Calculated properties

With r2SCAN, we obtain for Ta2Cr(001) surface [I4/mmm] (9.7 Å thick film) an electron work function of 4.2 eV.
Calculations on substitutional Ti on the Si site (Ti_Si) in thortveitite-type In2Si2O7 (1 out of 6) with r2SCAN yield a substitutional energy of -0.3 eV.